* bare Ru(0001), ordered monolayer of the carboxylic acid C7HF5O2 (R-COOH → RCOO* + ½ H2, R = pentafluorophenyl), 3.97 molecules per nm², 2 per cell: rev-vdW-DF2 mean count of surface attachment bonds 2 per molecule, mean bond length between adsorbate O and surface Ru 2.09 Å
* pristine (010) surface of β-Ga2O3, ordered monolayer of the amine C6H7N (R-NH2 → RNH2*, R = phenyl), Γ = 4.37 molecules nm⁻², 3/cell: rev-vdW-DF2 mean count of surface attachment bonds 1 per molecule, mean bond length between adsorbate N and surface Ga 2.06 Å